Crystal, Theory, Remark, log10 kf(200 °C) in s⁻¹, log10 kf(300 °C) in s⁻¹, log10 kf(400 °C) in s⁻¹, "log10 kb (s⁻¹ per site, unit coverages) at 300 °C"
the reaction Nb(CH3O)* → Nb* + CH3O* on Si-terminated NbSi2(10-12), harmonic transition-state theory on rev-vdW-DF2, this method missed its lab check on barriers; the surface itself rearranges; a much lower path may exist; an earlier saddle may be higher, -1.5, 0.7, 2.3, 6.8